With the bands' velocities (r2SCAN, with PBEsol's spin-orbit correction), we obtain for Mg3SnY4 (Im-3m) (spin-orbit: if heavy) a r²SCAN intraband plasma frequency with spin-orbit coupling correction, if any of 3.49 eV.